{"formula": "monoclinic Sr₄Pd₂Al₃", "sg": "C2/m", "xc": "r2SCAN", "distance between the nearest palladium and aluminum atoms [Å]": 2.56, "distance between the nearest strontium and palladium atoms [Å]": 3.13}
{"formula": "orthorhombic BaMg", "sg": "Imma", "xc": "r2SCAN", "PDOS(EF) of barium 5d orbitals per eV per atom of Ba": 1.42}